Formula; Case; Functional; Remark; Result
the gas-phase abstraction Cu(hfac)(vtms) + H → Cu(Si(CH2)(CH3)2(CHCH2))(hfac) + H2; hfac: hexafluoroacetylacetonate, vtms: vinyltrimethylsilane, SiC5H12; ωB97X-D3(BJ); -; "length of the reacting C–H bond in the first reactant 1.10 Å; Mayer bond order in reactant 1 of the C–H bond involved in the reaction 0.92; atomic charge of Cu in the first reactant from Hirshfeld population analysis 0.46 e; Hirshfeld charge q(C) at the first reactant's reaction site -0.23 e"
the gas-phase abstraction Pt(CH3)3Cp + NH2 → Pt(CH2)(CH3)2Cp + NH3; -; ωB97X-D3(BJ); -; "length of the reacting C–H bond in the first reactant 1.10 Å; Mayer bond order in reactant 1 of the C–H bond involved in the reaction 0.94; atomic charge of Pt in the first reactant from Hirshfeld population analysis 0.49 e; Hirshfeld charge q(C) at the first reactant's reaction site -0.22 e"
the gas-phase abstraction Ru(CH3)Cp(CO)2 + NH2 → Ru(CH2)Cp(CO)2 + NH3; -; ωB97X-D3(BJ); -; "length of the reacting C–H bond in the first reactant 1.10 Å; Mayer bond order in reactant 1 of the C–H bond involved in the reaction 0.96; atomic charge of Ru in the first reactant from Hirshfeld population analysis 0.33 e; Hirshfeld charge q(C) at the first reactant's reaction site -0.25 e"
the reactant complex of the gas-phase oxidative addition CoCl2 + CH4 → CoH(CH3)Cl2; quartet; ωB97X-D3(BJ); -; "r_C–H (bond cleaved in the reaction) 1.11 Å; carbon-hydrogen bond order from Mayer analysis for the bond that the reaction breaks 0.93; d(Co–C) for the bond formed by the reaction 2.63 Å; cobalt-carbon bond order from Mayer analysis for the bond that the reaction forms 0.17; d(Co–H) for the bond formed by the reaction 2.24 Å; cobalt-hydrogen bond order from Mayer analysis for the bond that the reaction forms 0.07"
the gas-phase oxidative addition Pt(CH2CHCH2)2 + CH4 → PtH(CH2CHCH2)2(CH3); -; ωB97X-D3(BJ); a species has a lower, rearranged form; "C···H separation in the product after cleavage of this bond 2.44 Å; C–H Mayer bond order in the product (broken bond) 0.05; length of the newly formed Pt–C bond in the product 2.09 Å; Mayer bond order between the newly bonded Pt and C atoms in the product 0.88; length of the newly formed Pt–H bond in the product 1.57 Å; Mayer bond order between the newly bonded Pt and H atoms in the product 0.84"
the reactant complex of the gas-phase abstraction Pt(CH3)2(cod) + NH2 → Pt(cyclo[CH2CH2CHCHCH2CHCHCH])(CH3)2 + NH3; "doublet; cod: 1,5-cyclooctadiene"; ωB97X-D3(BJ); -; "r_C–H (bond cleaved in the reaction) 1.10 Å; carbon-hydrogen bond order from Mayer analysis for the bond that the reaction breaks 0.92; d(N–H) for the bond formed by the reaction 2.56 Å; nitrogen-hydrogen bond order from Mayer analysis for the bond that the reaction forms 0.00"
transition state of the gas-phase abstraction Pt(CH3)2(cod) + NH2 → Pt(CH2)(CH3)(cod) + NH3; "doublet path; cod: 1,5-cyclooctadiene"; ωB97X-D3(BJ); -; "r_C–H (breaking bond) 1.27 Å; Mayer bond order of the breaking C–H bond 0.63; forming N–H bond length 1.35 Å; MBO(N···H) for the bond being formed 0.44"
the gas-phase abstraction Nb(N(CH3)2)5 + OH → Nb(CH3NCH2)(N(CH3)2)4 + H2O; -; ωB97X-D3(BJ); -; "length of the reacting C–H bond in the first reactant 1.10 Å; Mayer bond order in reactant 1 of the C–H bond involved in the reaction 0.96; atomic charge of Nb in the first reactant from Hirshfeld population analysis 0.85 e; Hirshfeld charge q(C) at the first reactant's reaction site -0.08 e"
reactant complex of the gas-phase abstraction Ru(EtCp)2 + F → Ru(cyclo[C(CH2CH2)CHCHCHCH])(EtCp) + HF; doublet spin state; ωB97X-D3(BJ); -; "r_C–H (bond cleaved in the reaction) 1.10 Å; carbon-hydrogen bond order from Mayer analysis for the bond that the reaction breaks 0.96; d(F–H) for the bond formed by the reaction 2.41 Å; fluorine-hydrogen bond order from Mayer analysis for the bond that the reaction forms 0.03"
reactant complex of the gas-phase abstraction Ru(acac)3 + OH → Ru(CH3C(O)CHC(CH2)O)(acac)2 + H2O; "triplet; acac: acetylacetonate"; ωB97X-D3(BJ); -; "r_C–H (bond cleaved in the reaction) 1.10 Å; carbon-hydrogen bond order from Mayer analysis for the bond that the reaction breaks 0.95; d(O–H) for the bond formed by the reaction 3.04 Å; oxygen-hydrogen bond order from Mayer analysis for the bond that the reaction forms 0.00"
reactant complex of the gas-phase abstraction Co(acac)2 + CH3 → Co(CH3C(O)CHC(CH2)O)(acac) + CH4; "quintet; acac: acetylacetonate"; ωB97X-D3(BJ); -; "r_C–H (bond cleaved in the reaction) 1.10 Å; carbon-hydrogen bond order from Mayer analysis for the bond that the reaction breaks 0.95; d(C–H) for the bond formed by the reaction 4.08 Å; carbon-hydrogen bond order from Mayer analysis for the bond that the reaction forms 0.00"
reactant complex (RC) of the gas-phase abstraction reaction Ta(N(CH3)2)5 + CH3 → Ta(CH3NCH2)(N(CH3)2)4 + CH4; doublet spin state; ωB97X-D3(BJ); -; "r_C–H (bond cleaved in the reaction) 1.10 Å; carbon-hydrogen bond order from Mayer analysis for the bond that the reaction breaks 0.95; d(C–H) for the bond formed by the reaction 2.78 Å; carbon-hydrogen bond order from Mayer analysis for the bond that the reaction forms 0.00"